DFT results

Crystal  Method  Work of separation per unit area [J/m2]  Shortest nearest-neighbor distance across the interface [Å]  Interface dipole Δ [eV]
Ca2Ta2O7 (110)/GeS (001)  r2SCAN+rVV10  0.779  1.83  -0.819